r2SCAN+U predicts that K2PaPuO6 in P4/mmm has a mean Bader charge (K) of 0.85 e, a mean Bader charge (Pa) of 2.97 e, a mean Bader charge (Pu) of 2.63 e and a mean Bader charge (O) of -1.22 e.

r2SCAN gives Y5Se in Cm a resistivity times mean free path along worst axis of 80.6 ×10⁻¹⁶ Ω m² and a spin polarisation of current of -11 %.

r2SCAN gives La2Ag3Zn in Pmm2 an electrons per atom (filled shells, Zn 3d) of 9.9 and a band centre from the Fermi level (filled shells, Zn 3d) of -7.33 eV.

r2SCAN gives CaPd2Au3 in P6/mmm a unscreened plasma energy of free electrons of 5.22 eV, a least unscreened plasma energy over polarisations of 5.03 eV, a plasmonic quality −ε1/ε2 at 633 nm of 0.38, a sunlight absorbed by an opaque piece of 40 %, a daylight through a 10 nm film of 32 % and a width of hyperbolic range of 0.00 eV.

r2SCAN gives Y4MgAl12 in Im-3m a plasma frequency of 3.64 eV, a rms Fermi velocity of 4.92 ×10⁵ m/s and a resistivity times mean free path of 20.5 ×10⁻¹⁶ Ω m².

r2SCAN predicts that Y3Ag2Sn in Cmmm has an electrons per atom (filled shells, Y 4d) of 2.1, a band centre from the Fermi level (filled shells, Y 4d) of -2.03 eV, an electrons per atom (filled shells, Ag 4d) of 9.7, a band centre from the Fermi level (filled shells, Ag 4d) of -5.14 eV, an electrons per atom (filled shells, Sn 5s) of 1.4 and a band centre from the Fermi level (filled shells, Sn 5s) of -7.78 eV.

r2SCAN predicts that Sr2Ag3Zn4Al in P-4m2 has a mean Bader basin volume (Sr) of 19.7 Å³, a mean Bader basin volume (Ag) of 25.4 Å³, a mean Bader basin volume (Zn) of 20.2 Å³ and a mean Bader basin volume (Al) of 17.9 Å³.

r2SCAN shifted to the HSE06 gap gives BIBO (bismuth triborate) a refractive index at 589 nm (along b) of 1.79, a refractive index at 589 nm (at 51° from a) of 1.80 and a refractive index at 589 nm (at 36° from c) of 1.91. When it is measured, the refractive index is 1.7854 (single crystal, middle principal value).